First-principles data

We ran MACE-MPA-0 (machine-learned potential) on a neutral native Ru interstitial in Nb2Ru3Sn2 (space group R3m, #160) (28-atom cell, chemical potentials of the pure elements) and found that its defect formation enthalpy ΔH_f is 0.33 eV.
We ran rVV10 on LaH2I (space group R-3m, #166) (remark: without LO-TO splitting) and found that its maximum zone-center phonon frequency (no LO-TO splitting) is 1021 cm^-1.
When a Sn-for-Al substitution in La4AgZn2Al (space group R-3m, #166) (1 in every 4 substituted) is calculated with PET-OMat-S (machine-learned potential), the substitutional energy is -0.75 eV.
When HfZr2MoC4 (space group R3m, #160) is calculated with r²SCAN, the unit-cell edge length a is 3.252 Å, the lattice parameter c is 31.81 Å, the ρ is 8.633 g/cm^3, the average nearest-neighbour interatomic distance is 2.285 Å and the shortest interatomic distance is 2.224 Å.